First-principles data

| Compound | Symmetry | Functional | Result |
|---|---|---|---|
| RaSrZr2O6 | P4/mmm | r2SCAN+rVV10 | theoretical bandgap energy 3.81 eV |
| B4GdNi4 | P42/n, no. 86 | a learned potential, quasi-harmonic to first order, on a structure that the potential relaxed and DFT didn't | axial thermal expansivity (1/c)(dc/dT) at 300 K from an ML potential 10.5 ×10⁻⁶ K⁻¹ |
| AgBaCl6La | P-6, no. 174 | DFT-PBEsol | volume per atom 25.0 Å3/atom |
| I4K | P4/mcc, no. 124 | DFT-PBE | ΔEf -0.44 eV per atom |
| lutetium bromide | R-3, no. 148 | HSE06+D3 | volume per atom 31.8 Å3/atom |
| AgScSe2 | R-3m, no. 166 | r2SCAN+rVV10 | ΔEf -1.25 eV per atom |
| CuGaI4 | Pban | DFT-HSE06 | theoretical smallest valence-to-conduction band separation at the same k-point 2.27 eV; theoretical SOC-corrected band gap 1.98 eV |
| zincblende indium phosphide | - | r2SCAN with spin-orbit coupling | signed inversion gap at the r2SCAN level (positive if normal, negative if inverted) 1.00 eV |